Calculated properties

r²SCAN+rVV10 run on initially bare Si0.5Ge0.5(100), with buckled dimers (p(2×2)), after adsorbing 3.3 HF per nm², removal of one surface atom as SiF(g), 1.23 nm² cell (remark: not checked against measurements; an upper bound; one random arrangement of the alloy) finished: lowest removal energy found among the sites, with any ligands supplied by the surface = 5.71 eV
r²SCAN-D4//ωB97X-D3(BJ) run on gaseous MoCp2(OMe)2, name: bis(cyclopentadienyl)dimethoxomolybdenum finished: electronic energy of the triplet state with respect to the singlet state = 0.39 eV
r²SCAN-D4//ωB97X-D3(BJ) run on vapor-phase Si2H6 addition to MoO2Br2 producing Mo(SiH3O)2Br2 (remark: not checked against measurements) finished: enthalpy change of the reaction at 298 K = -126.0 kJ mol⁻¹
rev-vdW-DF2//r²SCAN+rVV10 run on GaEt3 adsorbed on α-cristobalite SiO2(101) with 4.9 Si-CH3 per nm², coverage 0.61 per nm², intact (remark: not checked against measurements) finished: E_slab+ads − E_slab − E_ads,free = -0.51 eV
r²SCAN+rVV10 run on hydroxylated monoclinic ZrO2(-111), with 4.5 bridging OH per nm², reaction SiMe3(NMe2) → SiMe3* + NMe2* (SiMe3(NMe2) = (dimethylamino)trimethylsilane), 1.33 nm² cell (remark: this method missed its lab check on barriers; the saddle may be that of another motion) finished: ΔE_TS (vs. separated reactants) = 0.15 eV
r2SCAN meta-GGA run on Mg on the Cu site at the (101)[010] symmetric tilt grain boundary in θ-CuAl2, substituting for Cu 1.6 Å from the boundary plane, one solute atom per 0.92 nm² (remark: not checked against measurements; a lower structure of the clean boundary exists) finished: segregation energy relative to a substitutional site in bulk CuAl2 (negative = favorable segregation) = -0.36 eV
ωB97X-D3(BJ) run on gaseous IrCp(CO)(PH3)⁺, doublet, cation of: carbonyl(cyclopentadienyl)(phosphine)iridium finished: q_Hirshfeld(Ir) = 0.14 e, Hirshfeld charge on the Cp ligand = 0.38 e, charge on the carbonyl ligand from Hirshfeld population analysis = 0.10 e, net Hirshfeld charge of the phosphine fragment = 0.38 e, Hirshfeld spin population on the Ir atom = 0.57, Hirshfeld spin population of the cyclopentadienyl (Cp) group = 0.26
HSE06 on r²SCAN+rVV10 geometries run on wurtzite GaN with Dy on 16.7% of the cation sites, stress-free, one quasi-random Ga40Dy8N48 cell, lowest unconstrained path found for polarization reversal in 48 formula units (remark: not checked against measurements) finished: polarisation switching barrier = 84.5 meV per formula unit
ωB97X-D3(BJ) run on product complex of the gas-phase reaction Hf(N(CH3)2)3Cp + Si(OH)(NH2)3 → Hf(OSi(NH2)3)(N(CH3)2)3 + CpH, singlet; second reactant: a molecular model of a silanol on nitride; surface modeled: silicon nitride finished: S − S(separated reactants) at 298 K and 1 bar = -187.1 J/(mol K), r_Hf–N (extra reactant–reactant bond) = 2.45 Å, Hf–N Mayer BO (additional inter-reactant bond) = 0.36, total Hirshfeld charge of the reactant 1 fragment = 0.10 e
HSE06 on r²SCAN geometries run on amorphous In-Ga-Zn-O (In:Ga:Zn = 1:2:1), In atom (bonded to 5 O; 3.76 Å from the defect) at interstitial H (charge -1; as a hydroxyl; nearest metals Ga at 2.4 Å, Zn at 2.5 Å, Zn at 2.5 Å, In at 2.6 Å and Ga at 2.8 Å) (remark: such values missed their lab check, which had only other elements; a learned potential made the glass; metals trap two of the electrons, and in HSE06 such forms are almost never as stable as charge +1) finished: quadrupole coupling constant C_Q of ¹¹⁵In = -226 MHz
r2SCAN meta-GGA run on low-density amorphous InGaZnO4 (5.24 g/cm³), In atom (bonded to 5 O; 3.33 Å from the defect) at an O vacancy holding one H (charge +1; as H on metal; the missing O was bonded to 1 In, 1 Ga and 1 Zn; nearest metals Zn at 1.8 Å, In at 2.0 Å, Ga at 2.8 Å, Zn at 3.0 Å and Zn at 3.3 Å) (remark: not checked against measurements; a learned potential made the glass; the structure isn't a minimum in HSE06; without the cell's charged background, about 0.2 eV higher per unit of positive charge; with the core hole its sign may differ) finished: initial-state contribution to the In 1s binding energy shift from the average over In atoms in the defect-free film = 0.26 eV, initial-state ΔBE(In 1s) vs. the same atom without the defect = 0.06 eV
harmonic transition-state theory on RPBE//rev-vdW-DF2 run on reaction SiF3I(a) → SiF3(a) + I(a) on PtSi(011), Si termination, b < a < c axis convention (remark: the reactant is unbound in this method, so this means little) finished: log10 of the forward rate coefficient in s⁻¹ at 200 °C = 7.0, log10 of the forward rate coefficient in s⁻¹ at 300 °C = 7.9, log10 of the forward rate coefficient in s⁻¹ at 400 °C = 8.6
transition-state theory on PBE0-D3(BJ)//ωB97M-V run on gas-phase reaction GeH3Br → GeH2 + HBr (remark: not checked against measurements; the saddle lies below the separated products) finished: log10(k∞/s⁻¹) at 200 °C = -8.5, log10(k∞/s⁻¹) at 300 °C = -4.5, log10(k∞/s⁻¹) at 400 °C = -1.7
scalar-relativistic MP2 run on an isolated pair of neutral Si and Cs atoms, lowest electronic state found, spin-unrestricted (remark: unlike r2SCAN's) finished: number of unpaired electrons (n_α − n_β) at r = 1.1 Å = 1
LAK on r²SCAN geometries run on amorphous oxide of In and Zn in the atomic ratio 2:1, O atom (bonded to 1 In and 3 Zn; 2.49 Å from the defect) at an O vacancy (charge +2; the missing O was bonded to 1 In and 3 Zn; nearest metals Zn at 2.0 Å, Zn at 2.0 Å, Zn at 2.3 Å, In at 2.7 Å and In at 3.3 Å) (remark: such values missed their lab check; a learned potential made the glass) finished: nuclear quadrupole coupling constant C_Q of ¹⁷O = 2.42 MHz
PBEsol (partly with r²SCAN force constants) + T-matrix and Boltzmann transport run on 4H-SiC, point defect Br_{C}, 4H polytype, hexagonal (h) C site, charge +3, no free-carrier scattering, 1e20 defects/cm³ (remark: the same calculation in r2SCAN missed its lab check on dopants that give free carriers; the defect's scattering is probably a little low; from a small supercell, whose images affect the defect strongly) finished: ⟨τ_ph-def⁻¹⟩ at 2 THz = 0.86 ns⁻¹, ⟨τ_ph-def⁻¹⟩ at 3 THz = 7.9 ns⁻¹, ⟨τ_ph-def⁻¹⟩ at 4 THz = 110 ns⁻¹, ⟨τ_ph-def⁻¹⟩ at 6 THz = 110 ns⁻¹, ⟨τ_ph-def⁻¹⟩ at 8 THz = 120 ns⁻¹, ⟨τ_ph-def⁻¹⟩ at 12 THz = 89 ns⁻¹
B2GP-PLYP-D3(BJ)//ωB97X-D3(BJ) run on gaseous ReBr5⁺, doublet, cation of: rhenium pentabromide finished: E_el(quartet) − E_el(doublet) = 0.68 eV
ωB97M-V with measured sublimation enthalpies run on reaction Ru(C6H6)(chd)(g) + 24 N2O(g) → Ru(s) + 12 CO2(g) + 7 H2(g) + 24 N2(g), chd: 1,3-cyclohexadiene (remark: this method missed its lab check) finished: heat of reaction at 298 K (ΔH) = -73.04 eV
scalar-relativistic Hartree-Fock run on isolated neutral Mg–Cr diatomic system, lowest electronic state found, relative to the separate atoms (remark: not checked against measurements) finished: interaction potential at an internuclear distance of 0.15 Å = 10003.7 eV, interaction potential at an internuclear distance of 0.2 Å = 5706.0 eV, interaction potential at an internuclear distance of 0.25 Å = 3593.5 eV, interaction potential at an internuclear distance of 0.3 Å = 2447.8 eV, interaction potential at an internuclear distance of 0.35 Å = 1690.1 eV, interaction potential at an internuclear distance of 0.4 Å = 1171.9 eV
ωB97M-V//r²SCAN+rVV10 run on amorphous TiO2 with 4.1 OH per nm², reaction O-H* + Ru(dmbd)(CO)3 → O-Ru(CO)3(dmbd·H)* (Ru(dmbd)(CO)3 = tricarbonyl(2,3-dimethylbutadiene)ruthenium), 1.46 nm² cell (remark: not checked against measurements; one patch of a glass that a learned potential made) finished: reaction energy before product desorption, relative to the separated reactants = -0.80 eV
PBEsol ΔSCF on r²SCAN geometries run on wurtzite AlN (#186), point defect Sb_{N}, charge 0, atom: N with 5 Al at 1.93 to 2.40 Å, 4.8 Å from the defect (remark: such values missed their lab check) finished: N 1s core-level binding energy shift from the defect-free crystal = 0.42 eV
one-shot HSE06 on r²SCAN+rVV10 orbitals and geometries run on a free-standing (-101) film of 8 cation layers cut from monoclinic (P21/c) Hf0.5Zr0.5O2, Hf and Zr in alternate planes, with 4 H2O taken up on each face per 35 Å² cell (remark: not checked against measurements; some molecules are loosely bound and turn easily; sensitive to the arrangement of H; the k-mesh can miss a band edge) finished: mean ionization potential (IP) of the top and bottom surfaces = 7.70 eV, electron affinity referenced to the mean vacuum level of the two surfaces = 2.16 eV, computed bandgap energy (counting any surface states) = 5.54 eV
r²SCAN+rVV10 run on WCl6 adsorbed on the clean TiN(100) surface, coverage 0.86 per nm², intact (remark: at best metastable, as a reacted form is lower in r2SCAN+rVV10) finished: min. d(Cl–Ti), adsorbate Cl to surface Ti = 2.50 Å, largest Δd(W-Cl) on adsorption = 0.194 Å
r²SCAN-D4//ωB97X-D3(BJ) run on gas-phase abstraction Ir(EtCp)(chd) + CH3 → Ir(cyclo[CH2CHCHCHCHCH])(EtCp) + CH4, chd: 1,3-cyclohexadiene (remark: the same calculation in ωB97M-V missed its lab check on transition metals' reaction enthalpies) finished: enthalpy change of the reaction at 298 K = -66.8 kJ mol⁻¹